First-principles data

We ran r2SCAN+rVV10 with HSE06 band edges on nickel replacing tungsten in 3R-WSe₂ (space group R3m) (in the growth that favours it most) and found that its defect formation energy at the valence band maximum (q = -4) is 7.72 eV.